Calculations on Mg3Pb5S7Se (No. 160) with PBE0 yield a calculated electronic band gap of 1.0 eV.
With HSE06@PBE, we obtain for MgHgSe2 (R3m) (-0.8% biaxial strain in the (0001) plane) a calculated electronic band gap of 1.0 eV.
With LDA, we obtain for Ti2Si3C5 (No. 156) (ε_[1-100] = +0.8%, uniaxial) a calculated electronic band gap of 1.0 eV.
Calculations on YSc2InN4 (P2/m) (+3% shear strain between [100] and [010]) with PBEsol yield a calculated electronic band gap of 0.7 eV.